First-principles data

| Crystal | Symmetry | Functional | Remark | Result |
|---|---|---|---|---|
| LaRhF7 | P21/c, #14 | r2SCAN | - | elastic constant (C44) 47.8 GPa; elastic constant (C55) 33.4 GPa; elastic constant (C66) 28.4 GPa; elastic constant (C15) 15.1 GPa; elastic constant (C25) -12.8 GPa; elastic constant (C35) -0.5 GPa |
| Ba3Bi2(PO4)4 | C2/c, #15 | r2SCAN | - | elastic constant (C46) -3.3 GPa |
| Hg2InBi5 | Cm, #8 | r²SCAN+rVV10 | - | elastic constant (C11) 44.6 GPa; elastic constant (C12) 37.1 GPa; elastic constant (C13) 26.7 GPa; elastic constant (C22) 48.6 GPa; elastic constant (C23) 37.0 GPa; elastic constant (C33) 54.3 GPa |
| Sc6Mg5Sb | Cmmm, #65 | r2SCAN | - | elastic constant (C44) 56.6 GPa; elastic constant (C55) 57.5 GPa; elastic constant (C66) 5.9 GPa |
| silver pyrosilicate (Ag6Si2O7) | C2/m, #12 | r2SCAN | elastically unstable | elastic constant (C44) -5.7 GPa; elastic constant (C55) 18.3 GPa; elastic constant (C66) -2.3 GPa; elastic constant (C15) 15.6 GPa; elastic constant (C25) 2.8 GPa; elastic constant (C35) -0.1 GPa |
| Sc3MgGa2 | P-3m1, #164 | r2SCAN | - | elastic constant (C11) 153 GPa; elastic constant (C12) 46.2 GPa; elastic constant (C13) 21.4 GPa; elastic constant (C33) 168 GPa; elastic constant (C44) 32.3 GPa; elastic constant (C14) -25.0 GPa |
| Sr2Rh5Si4 | Fmmm, #69 | r2SCAN | - | elastic constant (C44) 62.3 GPa; elastic constant (C55) 83.4 GPa; elastic constant (C66) 41.3 GPa |
| Zr3IrPt2Al3 | P-62m, #189 | r2SCAN | - | elastic constant (C11) 205 GPa; elastic constant (C12) 156 GPa; elastic constant (C13) 137 GPa; elastic constant (C33) 228 GPa; elastic constant (C44) 77.2 GPa |
| YMg12 | I4/mmm, #139 | r2SCAN | - | elastic constant (C11) 92.3 GPa; elastic constant (C12) 11.5 GPa; elastic constant (C13) 20.7 GPa; elastic constant (C33) 79.5 GPa; elastic constant (C44) 32.1 GPa; elastic constant (C66) 24.6 GPa |
| Ba3SrCa2Te6 | C2/m | r²SCAN+rVV10 | - | elastic constant (C44) 35.1 GPa; elastic constant (C55) 18.1 GPa; elastic constant (C66) 15.8 GPa; elastic constant (C15) 8.5 GPa; elastic constant (C25) -4.8 GPa; elastic constant (C35) -4.7 GPa |
| AuSiAs | C2 | r2SCAN | - | elastic constant (C44) 69.2 GPa; elastic constant (C55) 69.2 GPa; elastic constant (C66) 24.9 GPa; elastic constant (C15) -28.3 GPa; elastic constant (C25) -5.7 GPa; elastic constant (C35) -53.3 GPa |
| YNiCu | Pmma, #51 | r2SCAN | - | elastic constant (C44) 20.8 GPa; elastic constant (C55) 15.9 GPa; elastic constant (C66) 33.9 GPa |
| Y2Ru3Ga4 | Fmmm, #69 | r2SCAN | - | elastic constant (C44) 47.4 GPa; elastic constant (C55) 12.3 GPa; elastic constant (C66) 44.1 GPa |
| MgRuCuSn | F-43m | r2SCAN | - | elastic constant (C11) 146 GPa; elastic constant (C12) 128 GPa; elastic constant (C44) 82.4 GPa |
| Mg5Pd6P | Cmmm, #65 | r2SCAN | - | elastic constant (C11) 176 GPa; elastic constant (C12) 48.5 GPa; elastic constant (C13) 98.3 GPa; elastic constant (C22) 170 GPa; elastic constant (C23) 110 GPa; elastic constant (C33) 117 GPa |
| K7(P6O18)(NO3)·H2O | P1, #1 | r2SCAN | - | elastic constant (C45) -1.2 GPa; elastic constant (C46) 0.4 GPa; elastic constant (C56) 1.6 GPa |